magnesia (MgO), defect pair of a vacant Mg site and interstitial H, charge -1, atom: Mg with 6 O at 1.99 to 2.11 Å, 4.2 Å from the defect by r2SCAN ΔSCF (remark: such values missed their lab check, which had only other elements; the frozen core may make Mg's shifts 10 to 20% too large) => Mg 2p core-level shift (CLS) referenced to the ideal bulk crystal -0.67 eV, initial-state term of ΔEB(Mg 2p) (defective minus perfect crystal) -0.65 eV, final-state term of the Mg 2p CLS (referenced to the defect-free bulk) -0.02 eV